DFT results

With HSE06, we obtain for neutral Y on the Ni site (YNi) (next to 12 Ni, 1 Si and 1 Y) in Ni11SiY (C2/m) (supercell of 26 atoms) a density of states within about 0.4 eV of the Fermi energy of 0.295 states/eV per atom, a spin polarisation in the vicinity of the Fermi level of -7.13 %, a net spin magnetic moment per cell of 12.4 μB and a maximum site-projected spin moment of 0.963 μB. Calculations on the (10-10) surface of Pt2PdSn6 (P-3m1) (15.7 Å film) with PBEsol yield a surface energy σ of 0.9 J/m². Calculations on a neutral Te vacancy defect (VTe) in Br4Te (P-1) (Br-rich case, periodic cell with 30 atoms) with PET-OMat-S+D3(BJ) (machine-learned potential) yield a formation energy E_f of -0.8 eV. With LDA, we obtain for NaAlSe2 (I4/mcm) (remark: doubtful: it includes the strain energy of another functional's geometry) a formation enthalpy of -1.0 eV per atom. With PET-OMAD-S (machine-learned potential), we obtain for Nb2Ru3Ti (P-3m1) an elastic stiffness constant C44 of 48.12 GPa, a ν_VRH of 0.393, a longitudinal sound speed in the polycrystalline material of 5.518 km s⁻¹, a transverse sound velocity vt of the polycrystalline aggregate of 2.316 km s⁻¹ and a θD from elastic constants of 315.9 K. Calculations on Zn substituting for Ga (ZnGa) in CGa2Ti6 (Fm-3m) (1/8 substitution) with PBEsol (remark: doubtful: the average over energy may be far from the value at the Fermi level itself, and can even change the other way) yield a spin polarisation in the vicinity of the Fermi level of -1.16 %. Calculations on a B2Ba2CaS6(100) slab (C2/m) (14.9 Å thick film) with SevenNet-l3i5 (machine-learned potential) yield a surface energy σ of 0.4 J/m². Calculations on a Be2P2Ra(100) slab (I4/mmm) (7.5 Å thick film) with r²SCAN yield a computed direct band gap of 0.699 eV. With r²SCAN0, we obtain for a neutral O vacancy defect (Va_O) in F4OV2 (P-1) (supercell of 28 atoms) a computed widest gap in the density of states around EF of 3.652 eV, a computed gap between the highest occupied and lowest unoccupied levels of 3.652 eV, a net spin magnetic moment per cell of 18 μB and a maximum site-projected spin moment of 2.401 μB. With PBEsol, we obtain for CoGaRuZr (F-43m) (remark: without LO-TO splitting) a highest Γ-point phonon frequency of 228 1/cm. Calculations on CNb4O8Sr2Ta (Fmm2) (intermediate pair) with r²SCAN (remark: doubtful) yield an E(pair) − E(isolated defects) of 0.121 eV. Calculations on Sn substituting for Al (SnAl) in Al2CuRh (Fm-3m) (1/16 substitution) with r²SCAN yield a ΔE_sub of 1.7 eV.